## amorphous InGaZn4O7 with an amorphous Al2O3 overlayer, O atom (bonded to 3 Al at 1.78 to 1.85 Å; 5.7 Å from the defect's centre; 2.4 Å into the amorphous Al2O3 from the interface) at interstitial O (charge -2; 0.3 Å into the amorphous Al2O3 from the interface) in a stack
PBEsol ΔSCF on HSE06 geometries results
remark: atoms' shifts narrowly missed their lab check; one small model of the interface; includes a wider rearrangement of the stack; atoms move off their sites
core-level O 1s binding-energy shift (relative to the same atom without the defect): -0.34 eV
initial-state part of the O 1s shift (relative to the same atom without the defect): -0.43 eV
final-state (screening) part of the O 1s shift (relative to the same atom without the defect): 0.09 eV

## indium gallium oxide (amorphous, 1 In per 1 Ga), O atom (neighbours Ga at 1.88 Å (which has 4 O), In at 2.08 Å (5 O), In at 2.18 Å (5 O)), defect-free, melt-quenched sample 6, broadened by 1 eV, energy scale aligned to the experimental peak of ZnO
LAK with a full core hole on r2SCAN geometries results
remark: such values missed their lab check; a learned potential made the glass
onset of the O K-edge absorption (where the cross-section reaches 0.25 Mb): 532.13 eV
centroid of the O K-edge absorption (over 528 to 548 eV): 538.37 eV
peak energy of the O K-edge absorption (1st of 2 peaks): 533.6 eV
peak energy of the O K-edge absorption (2nd of 2 peaks): 538.7 eV

## fourth transition state in the aqueous cleavage of the Si-O bond of SiF3-OSn(OH)3 (a cluster model of a silicate of Sn) by F⁻, 3 further explicit waters, etchant at 1 mol/L, associative path; at this point: H transfer
B3LYP-D4/C-PCM results
Si-O distance (bond to the leaving group): 1.822 Å
magnitude of the imaginary frequency: 516 cm-1

## a-SiO2 (4.1 OH/nm²), gain peak (mostly the O-H stretch of hydrogen-bonded OH bonded to Si) in the infrared difference spectrum (after less before, reacting groups only, field normal to the surface, 20 cm-1 line width) of the step O-H* + O-HfI3* → (O)2HfI2* + HI (earlier: HfI4 binds at O-H and loses I as HI), A_cell = 1.5 nm²
r2SCAN+rVV10 results
remark: such values missed their lab check in r2SCAN+rVV10; one small patch, and a learned potential made the glass; the product may have lower forms
harmonic wavenumber: 3568 cm-1

## adsorbate-free W (110) facet, C atom (bonded to 3 H and C) of intact adsorbed butanal, 0.88 nm⁻² coverage
r2SCAN ΔSCF on r2SCAN+rVV10 geometries results
remark: its lab check passed, but had no case like this; the hole is probably overscreened in this small cell
core-level C 1s binding energy (from the Fermi level, calibrated to one measured line): 285.05 eV

## a-In–Ga–Zn–O with cation ratio In:Ga:Zn = 3:2:1, In atom (bonded to 6 O; 3.22 Å from the defect) at an O vacancy holding one H (charge -1; as H on metal; the missing O was bonded to 2 In and 1 Ga; nearest metals Ga at 1.7 Å, In at 1.8 Å, In at 2.2 Å, Ga at 3.1 Å and Ga at 3.4 Å)
HSE06 on r2SCAN geometries results
remark: such values missed their lab check, which had only other elements; a learned potential made the glass; it may ionize in a larger cell; metals trap two of the electrons, and in HSE06 such forms are almost never as stable as charge +1
quadrupole coupling C_Q of ¹¹⁵In: -253 MHz

## Pb2ZrTiO6 (R3m), Nb on Pb's site, on the 3a site with 9 O neighbours at a mean 2.77 Å, with the pure elements as reservoirs
r2SCAN with HSE06 band edges results
remark: a lower state may be missing; not checked against measurements
formation energy with Fermi level in mid gap: -2.25 eV
most stable charge with Fermi level in mid gap: 3 e

## fluorinated monoclinic-HfO2(001) slab with 7.6 bridging F atoms/nm², recoil ejection of HfF2 from the surface, outward-normal kick to the whole HfF2 group incl. shared ligands, 4 Hf-O and 2 F-Hf bonds to the surface, Hf 1.13 Å below the highest atom, 1.06 nm² cell, 0 K, one trajectory, 15.49 eV recoil, departing fragment = kicked atoms plus ligands that stayed on them, minus any that broke away
r2SCAN molecular dynamics results
remark: may be off, as the trajectory didn't conserve energy well
kinetic energy of the departing fragment along the normal (at 171.31 fs): 1.29 eV
kinetic energy of the departing fragment along the normal (at 219.21 fs): 0.81 eV
kinetic energy of the departing fragment along the normal (at 284.89 fs): 0.50 eV

## 4H-silicon carbide, F on the C site paired with a vacant C site (F(C)–Va(C)), h and k C sites, moment 0 μB for q = +1 and 1 μB for q = 0, metastable structure for q = 0
HSE06 results
remark: it has rearranged away from the named sites; from an extrapolated curve; such barriers missed their lab check, and real ones can be far lower
classical capture barrier from the configuration-coordinate curves (electron capture at charge +1): 0.06 eV

## reaction Ni(Me-amd)2* → Ni(CH3NC(CH3)NCH2)(Me-amd)* + H* on Al/Ni-terminated NiAl(110) precovered with 7.3 CH3 per nm², 1.64 nm² cell, Me-amd: N,N'-dimethylacetamidinate
optB88-vdW//rev-vdW-DF2 results
remark: the same calculation in rev-vdW-DF2 missed its lab check on clean surfaces' barriers; the barrier may be far too high, as the path may not begin at the reactant's lowest pose; the surface itself rearranges; the layer rearranges into a higher form than its reference, and a lower one may exist
energy of the transition state relative to the gas-phase reactant: 0.35 eV

## C dangling bond (backed by three Si, a C adatom over a second-layer C) with added H near the interface of nitrided SiO2 on the polar faces of 4H-SiC, Si-face (0001) 4H-SiC/nitrided a-SiO2 interface 1, 0.4 Å on the SiO2 side
HSE06 results
remark: one site in one model; a lower structure may be missing; a nearby site is lower; a lower state of another sort isn't counted; this method missed its lab check
binding energy (positive if bound) relative to interstitial H 4.9 Å into the 4H-SiC (Fermi level at the VBM of 4H-SiC): 0.73 eV

## acetic acid adsorbed on bare amorphous Al2O3, molecular adsorption, coverage 0.90 nm⁻²
ωB97M-V//r2SCAN+rVV10 results
remark: not checked against measurements; one small patch, and a learned potential made the glass; at best metastable, as a reacted form is lower in r2SCAN+rVV10
adsorption energy (negative if bound): -1.87 eV

## hydroxylated β-Ga2O3(010), with 5.8 terminal OH and 5.8 bridging OH per nm², C atom (in C4H10Ga; bonded to 2 H, C and Ga; C-C 1.53 Å, C-Ga 1.99 Å) of the adsorbed product of the step O-H* + GaEt3 → O-GaEt2* + C2H6, coverage 0.73 per nm²
r2SCAN+rVV10 results
remark: the product may have lower forms
bond length C-H: 1.10 Å
height above the adsorbate-free surface's top heavy atom: 1.5 Å

## amorphous In-Ga-Zn oxide (In:Ga:Zn = 4:1:1), O atom (bonded to 2 In, 1 Ga and 1 Zn at 1.97 to 2.20 Å), defect-free, quenched sample 5
r2SCAN with semicore states results
remark: such values missed their lab check; a learned potential made the glass
quadrupole coupling C_Q of ¹⁷O: 2.69 MHz

## wurtzite ZnO (P63mc), S on O's site next to S on O's site, charge +1, spin 1/2, about Cs symmetry, nucleus: O with 4 Zn at 1.93 to 1.99 Å, 3.36 Å from the atom with the most spin, mean of 4 alike
HSE06 results
remark: this charge is never the stable one
principal ¹⁷O hyperfine value (smallest in size): 0.98 MHz
principal ¹⁷O hyperfine value (middle in size): 1.11 MHz
principal ¹⁷O hyperfine value (largest in size): -5.16 MHz
core-polarization part of the isotropic ¹⁷O hyperfine coupling: 1.61 MHz

## gas-phase dissociation NiH(iPr-amd) → Ni(iPr-amd) + H, iPr-amd: N,N'-diisopropylacetamidinato
ωB97M-V//ωB97X-D3(BJ) results
remark: not checked against measurements
bond dissociation energy at 0 K: 2.62 eV

## Nb diffusion in bulk hcp Ru
r2SCAN results
remark: this method missed its lab check
energy of the substitutional Nb above the most stable state of Nb there: 0.00 eV
energy of the pair of substitutional Nb and a vacancy on Ru sites above the most stable state of Nb there: 2.68 eV

## the reaction SiH3Cl* → SiH2Cl* + H* on Si-terminated MnP-type RhSi(011) (axes b < a < c) precovered with 8.8 Cl per nm², 1.58 nm² cell
harmonic transition-state theory on optB88-vdW//rev-vdW-DF2 results
remark: the same calculation in rev-vdW-DF2 missed its lab check on clean surfaces' barriers; the layer rearranges into a higher form than its reference, and a lower one may exist; an adsorbed state may be short-lived
log10 of the backward rate constant in s⁻¹ (300 °C, per site at unit coverages): 2.5

## hydroxyl-covered hexagonal La2O3(0001) bearing 10.0 OH groups per square nanometer, surface O atom (bonded to 3 La, and to Al of the adsorbate; 0.4 Å below the adsorbate-free surface's top heavy atom) beside the adsorbed product of the step O-H* + O-AlMe2* → (O)2AlMe* + CH4 (earlier: AlMe3 monomer binds at O-H and loses Me as CH4), 0.83 nm⁻² coverage
r2SCAN ΔSCF on r2SCAN+rVV10 geometries results
remark: its lab check passed, but had no case like this; one of several forms of this termination; the surface is metastable, as it has a lower form; the product may have lower forms; a little less sure, as it converged slowly
core-level O 1s binding energy (from the vacuum level of the adsorbate-free surface, calibrated to one measured line): 532.67 eV

## reaction Mo(CH3C(CH2)(CH3)N)((CH3)3CN)(N(CH3)2)2* → Mo((CH3)3CN)(N(CH3)2)2* + CH3C(CH2)(CH3)N* on Si-terminated Mo5Si3(110)
RPBE//rev-vdW-DF2 results
activation barrier from the adsorbed reactant: 0.07 eV

## AlH2Cl adsorbed on Al/Cu-terminated θ-CuAl2(101)
rev-vdW-DF2 results
shortest bond from adsorbate Al to surface Cu: 2.42 Å
shortest bond from adsorbate Al to surface Al: 2.75 Å
shortest bond from adsorbate H to surface Al: 1.77 Å
Al-Cl bond length within the adsorbate: 2.12 Å
longest Al-H bond length within the adsorbate: 1.75 Å

## bare C54-phase TiSi2(001), Hf atom (bonded to 4 N, and to 2 Si of the surface) of intact adsorbed Hf(NEtMe)4, 0.64 nm⁻² coverage
PBEsol ΔSCF on r2SCAN+rVV10 geometries results
remark: not checked against measurements; the thin slab distorts; the surface is metastable, as it has a lower form; less sure for a transition metal in a compound
core-level Hf 4f7/2 binding-energy shift (relative to Hf bonded to 4 N in gaseous Hf(NEtMe)4, after adding the adsorbate-free surface's work function): -0.60 eV

## amorphous In-Ga oxide (In:Ga = 1:2), In atom (bonded to 5 O; 3.06 Å from the defect) at interstitial H (charge -1; as H on metal; nearest metals Ga at 1.6 Å, Ga at 2.0 Å, Ga at 2.9 Å, Ga at 3.0 Å and In at 3.1 Å)
HSE06 on r2SCAN geometries results
remark: such values missed their lab check, which had only other elements; a learned potential made the glass; usually not the lowest form at this charge
quadrupole coupling C_Q of ¹¹⁵In: -156 MHz

## hexagonal titanium (P6_3/mmc, hexagonal), triangle-shaped islands containing 10 Ti adatoms each on a (0001) terrace, unreconstructed, monolayer-high, unfaulted stacking, 6×6 supercell, one with A-type edges (square microfacets) and the other with B-type edges (triangular microfacets)
r2SCAN+rVV10 on rescaled PBEsol geometries results
remark: not checked against measurements; run without spin, though a magnetic state may lie lower; includes the corners and the periodic images
energy of the A-step island minus the B-step island's: 312 meV
energy of the A-step island minus the B-step island's (per atomic spacing of perimeter): 23.3 meV